Compound	Space group	System	Functional	Remark	Ionization potential (IP) [eV]
SnGeSe4	C2/c	sheet, 2 layers	DFT (r2SCAN)	-	6.10
WSSe	Pm	ultrathin sheet, number of layers: 4	r²SCAN+D3(BJ)	doubtful	5.19